[GGA-PBE] (110)-oriented B2 PdCu surface in Pm3̄m, no. 221, 8.5 Å thin film (remark: doubtful): D(E) averaged from about 0.2 eV below to about 0.2 eV above EF = 0.712 states/eV per atom
[r²SCAN] TiSi₂, (001)-cut slab, with a thickness of about 7 Å: D(E) averaged from about 0.2 eV below to about 0.2 eV above EF = 0.415 states/eV per atom
[GGA-PBEsol] (100)-oriented tetragonal BaIn₂SiGe surface in I4mm, no. 107, 4.6 Å thin film (remark: doubtful): D(E) averaged from about 0.2 eV below to about 0.2 eV above EF = 0.334 states/eV per atom
[GGA-PBE] LiSn₂As₂, (112̄0)-cut slab, with a thickness of about 8 Å: D(E) averaged from about 0.2 eV below to about 0.2 eV above EF = 0.305 states/eV per atom
[PBE+D3(BJ)] monoclinic TaSnTe₄ in P2/m, no. 10: D(E) averaged from about 0.2 eV below to about 0.2 eV above EF = 0.425 states/eV per atom
[revPBE] Pt3Au2Cu, (100) film, about 9 Å thick (on the ordered crystal's own axes) (remark: doubtful): D(E) averaged from about 0.2 eV below to about 0.2 eV above EF = 0.661 states/eV per atom
[BLYP] (110)-oriented cubic CdO surface in Fm3̄m, no. 225, 8.3 Å thin film: D(E) averaged from about 0.2 eV below to about 0.2 eV above EF = 0.205 states/eV per atom
[GGA-PBE] (0001)-oriented hexagonal HgSn₃ surface in P6₃/mmc, no. 194, 5.5 Å thin film (remark: doubtful): D(E) averaged from about 0.2 eV below to about 0.2 eV above EF = 0.523 states/eV per atom
[r²SCAN] (010)-oriented monoclinic Ti₆C₅N surface in C2/m, no. 12, 13.5 Å thin film: D(E) averaged from about 0.2 eV below to about 0.2 eV above EF = 0.276 states/eV per atom
[RPBE] (112̄0)-oriented WC-type TaC surface, 10.6 Å thin film: D(E) averaged from about 0.2 eV below to about 0.2 eV above EF = 0.601 states/eV per atom
[r²SCAN] (001)-oriented monoclinic Cr₃Se₄ surface in C2/m, no. 12, 11.2 Å thin film: D(E) averaged from about 0.2 eV below to about 0.2 eV above EF = 0.253 states/eV per atom, near-EF spin polarization = 99.51 %, maximum site-projected spin moment = 3.655 μB
[AM05] orthorhombic CoNiGeSi in Pmn2₁, no. 31: D(E) averaged from about 0.2 eV below to about 0.2 eV above EF = 0.378 states/eV per atom
[WC] SnO₂, (100)-cut slab, t ≈ 12 Å, outermost O atoms replaced with Se: D(E) averaged from about 0.2 eV below to about 0.2 eV above EF = 0.097 states/eV per atom
[r²SCAN] (001)-oriented FeB-type TiSi surface, 12.4 Å thin film: D(E) averaged from about 0.2 eV below to about 0.2 eV above EF = 0.727 states/eV per atom
[GGA-PBE] (001)-oriented Ruddlesden-Popper Sr₂MnO₄ surface, 18.8 Å thin film (remark: not the ground state; doubtful): D(E) averaged from about 0.2 eV below to about 0.2 eV above EF = 0.080 states/eV per atom, near-EF spin polarization = 99.82 %
[PW91] (110)-oriented B2 HfOs surface, 9.1 Å thin film: D(E) averaged from about 0.2 eV below to about 0.2 eV above EF = 0.627 states/eV per atom
[GGA-PBE] WGeSi, (110) film, about 12 Å thick, with Pt for the outermost Ge: D(E) averaged from about 0.2 eV below to about 0.2 eV above EF = 0.547 states/eV per atom
[PBE+rVV10L] 4H-Ag: D(E) averaged from about 0.2 eV below to about 0.2 eV above EF = 0.276 states/eV per atom, ⟨vF⟩ = 13.62 10⁵ m/s
[RPBE] (010)-oriented marcasite FeTe₂ surface, 12.3 Å thin film (remark: doubtful): D(E) averaged from about 0.2 eV below to about 0.2 eV above EF = 0.664 states/eV per atom
[r²SCAN] Nb2WCrN2 in P4mm, (110) surface, 4.3 Å film (remark: doubtful): D(E) averaged from about 0.2 eV below to about 0.2 eV above EF = 0.521 states/eV per atom
[revPBE] orthorhombic WMoTe₄ in Pmn2₁, no. 31, two-dimensional structure, 1-layer: D(E) averaged from about 0.2 eV below to about 0.2 eV above EF = 0.188 states/eV per atom
[r²SCAN] (110)-oriented face-centered cubic Sn surface, 6.8 Å thin film: D(E) averaged from about 0.2 eV below to about 0.2 eV above EF = 0.390 states/eV per atom
[vdW-DF-cx] (010)-oriented orthorhombic TaW₂Mo₃ surface in Cmm2, no. 35, 4.5 Å thin film: D(E) averaged from about 0.2 eV below to about 0.2 eV above EF = 1.072 states/eV per atom
[r2SCAN+rVV10] MoAlB MAB phase in Cmcm, (001) surface, 6.2 Å film: D(E) averaged from about 0.2 eV below to about 0.2 eV above EF = 0.637 states/eV per atom